rev-vdW-DF2 run on bare CoSi2(111), ending in a Si-Co-Si trilayer, ordered monolayer of the amine C8H19N (R-NH2 → RNH2*, R = octyl), 5.47 molecules per nm², 2 per cell (remark: not every molecule is bonded to the surface) finished: total number of gauche linkages in the tails = 0 per cell, average number of molecule–surface bonds = 0.5 per molecule, length of the bond between the molecule's nitrogen atom and the surface silicon atom = 1.97 angstrom
RPBE//rev-vdW-DF2 run on reaction AlCl3* → AlCl2* + Cl* on Al-terminated γ-TiAl(110) precovered with 19.0 Ti per nm², 1.37 nm² cell (remark: no saddle, as the path falls straight to the products; a reactant or product has no intact minimum; further bonds break past the saddle) finished: barrier along the proposed path, relative to the gas-phase reactant = -3.78 eV
r²SCAN run on additional magnesium atom in the amorphous SrTiO3 matrix, charge +2, mean over cells (remark: not checked against measurements; a learned potential made the glass) finished: Em (10 Å, from lowest-energy site) = 2.13 eV
DD-r2SCAN run on HfZrO4 [Pc], S on O's site, on the O site with 2 Hf + 2 Zr neighbours at a mean 2.19 Å, net spin 1 μB at charge +5 and 0 μB at charge +4, in a metastable form at charge +5 (remark: it has rearranged away from the named sites; one charge is never the lowest (negative U); an unsure charge correction; a lower structure may be missing) finished: configuration-coordinate difference ΔQ between the q = +5 and q = +4 equilibrium geometries = 2.72 amu^½ Å, largest shift in atomic position between the relaxed +5 and +4 charge states = 0.16 angstrom